Simulation summary

hafnium(IV) oxide [Pca2$_{1}$], C at the O position, charge -1, spin 1/2, on the O site with 4 Hf at a mean 2.18 Å, about C1 symmetry, nucleus: O with 3 Hf at 2.02 to 2.16 Å, 2.84 Å from the atom with the most spin | r2SCAN on HSE06 geometries (remark: the electron may be partly the host's own; in a test radical the isotropic part was over 25% off the all-electron value) | isotropic ¹⁷O HFCC: -6.69 MHz | ¹⁷O dipolar hyperfine coupling T (A∥ = a$_{iso}$ + 2T): -2.76 MHz
alpha-quartz silicon(IV) oxide [P3$_{2}$21], Fe at the Si position, charge -1, spin 5/2, about C2 symmetry, nucleus: O with 1 Si at 1.58 Å and 1 Fe at 1.84 Å, 1.84 Å from the atom with the most spin, mean of 2 alike | PBEsol on HSE06 geometries | isotropic ¹⁷O HFCC: -14.8 MHz | ¹⁷O dipolar hyperfine coupling T (A∥ = a$_{iso}$ + 2T): -1.79 MHz | ¹⁷O NQCC: -3.02 MHz | N↑ − N↓ in the atom's Voronoi cell: 0.212 electrons